Crystal, Case, Functional, Remark, Isotropic component of the ⁹¹Zr hyperfine tensor [MHz]
monoclinic ZrO₂, "vanadium at the Zr position, charge -1, spin 1, about C1 symmetry, nucleus: Zr with 7 O at 2.08 to 2.27 Å, 3.42 Å from the atom with the most spin", PBEsol on HSE06 geometries, hardly checked against measurements for such a metal; the isotropic part is numerically unsure by about 3 MHz; the isotropic part lacks core polarization, -3.39